{"formula": "Cd₂ZnS₃", "sg": "Imm2, orthorhombic", "case": "substitutional phosphorus on the sulfur site (next to 2 Cd and 2 Zn), 1 in every 15 substituted", "xc": "GGA-PBE", "remark": "doubtful", "total spin moment per cell [μB]": 0.171, "largest local magnetic moment (spin contribution) [μB]": 0.039}
{"formula": "CdCr₂S₄ thiospinel", "case": "substitutional platinum on the chromium site, 12.5% Pt substitution", "xc": "r2SCAN meta-GGA", "remark": "doubtful: the moment doesn't fit the electron count, so bands are partly filled on this k-mesh", "total spin moment per cell [μB]": 20.16, "largest local magnetic moment (spin contribution) [μB]": 3.075}
{"formula": "ordered Ge₁.₅Si₁.₅N₄", "sg": "Pm, monoclinic", "case": "neutral germanium vacancy defect (site 1 of 3), calculated in a cell of 28 atoms", "xc": "GGA-PBEsol", "remark": "doubtful: the moment doesn't fit the electron count, so bands are partly filled on this k-mesh", "total spin moment per cell [μB]": 2.814, "largest local magnetic moment (spin contribution) [μB]": 0.621}
{"formula": "CaPbF₄", "sg": "R-3m, rhombohedral", "case": "substitutional antimony on the lead site, -1% equibiaxial strain in (0001) ∥ cubic {111}, replacing 1 in every 4", "xc": "GGA-PBE", "total spin moment per cell [μB]": 1, "largest local magnetic moment (spin contribution) [μB]": 0.960}
{"formula": "Mg₃Zn₃S₅Se", "sg": "P3m1, trigonal", "case": "substitutional antimony on the zinc site (site 1 of 3), 1 in every 12 substituted", "xc": "PBE+rVV10L", "remark": "doubtful: the moment doesn't fit the electron count, so bands are partly filled on this k-mesh", "total spin moment per cell [μB]": 0.787, "largest local magnetic moment (spin contribution) [μB]": 0.220}
{"formula": "zinc-blende SnC", "case": "substitutional boron on the carbon site, 25% B substitution", "xc": "GGA-PBEsol", "remark": "doubtful", "total spin moment per cell [μB]": 0.312, "largest local magnetic moment (spin contribution) [μB]": 0.078}
{"formula": "CaF2", "sg": "I4/mmm", "case": "neutral H interstitial, under +1.5% of biaxial strain in the (001) plane, 24-atom cell", "xc": "GGA-PBEsol", "total spin moment per cell [μB]": 1, "largest local magnetic moment (spin contribution) [μB]": 0.354}
{"formula": "AlBNP", "sg": "P-6m2, hexagonal", "case": "substitutional silicon on the aluminum site, 11.1% Si substitution", "xc": "DFT-LDA", "remark": "doubtful", "total spin moment per cell [μB]": 0.000, "largest local magnetic moment (spin contribution) [μB]": 0.000}
{"formula": "zinc-blende GaAs", "sg": "F-43m, cubic", "case": "neutral arsenic vacancy defect, calculated in a cell of 32 atoms", "xc": "GGA-PBE", "remark": "doubtful", "total spin moment per cell [μB]": 0.320, "largest local magnetic moment (spin contribution) [μB]": 0.028}
{"formula": "ordered Ga₀.₈Al₀.₂As", "sg": "Cm, monoclinic", "case": "substitutional iron on the gallium site (site 2 of 4), 1 in every 12 substituted", "xc": "r2SCAN meta-GGA", "total spin moment per cell [μB]": 5, "largest local magnetic moment (spin contribution) [μB]": 3.591}
{"formula": "Sr2ZrSnO6", "sg": "I4/m", "case": "K substituting for Sr, 1 in 6", "xc": "GGA-PBE", "remark": "doubtful: the moment doesn't fit the electron count, so bands are partly filled on this k-mesh", "total spin moment per cell [μB]": 0.794, "largest local magnetic moment (spin contribution) [μB]": 0.054}
{"formula": "T2-MgAl₂C₂", "case": "substitutional silver on the magnesium site, 1 in every 9 substituted", "xc": "r2SCAN meta-GGA", "remark": "doubtful", "total spin moment per cell [μB]": 0.995, "largest local magnetic moment (spin contribution) [μB]": 0.159}
{"formula": "Cs₂Tl₂Cl₃F₃", "sg": "R3m, rhombohedral", "case": "neutral thallium vacancy defect (site 2 of 2), calculated in a cell of 30 atoms", "xc": "HSEsol", "remark": "doubtful", "total spin moment per cell [μB]": 1}
{"formula": "Li2ClBr", "sg": "R-3m", "case": "neutral Li vacancy, 28-atom cell", "xc": "r2SCAN meta-GGA", "remark": "doubtful: the moment doesn't fit the electron count, so bands are partly filled on this k-mesh", "total spin moment per cell [μB]": 0.882, "largest local magnetic moment (spin contribution) [μB]": 0.126}
{"formula": "MnAlO3", "sg": "P-1", "case": "neutral O vacancy (site 3 of 3), 30-atom cell", "xc": "GGA-PBE", "total spin moment per cell [μB]": 0.000, "largest local magnetic moment (spin contribution) [μB]": 3.446}
{"formula": "YInSSe₂", "case": "substitutional calcium on the yttrium site in a sheet, 25% Ca substitution", "xc": "GGA-PBEsol", "remark": "doubtful: the moment doesn't fit the electron count, so bands are partly filled on this k-mesh", "total spin moment per cell [μB]": 0.552, "largest local magnetic moment (spin contribution) [μB]": 0.028}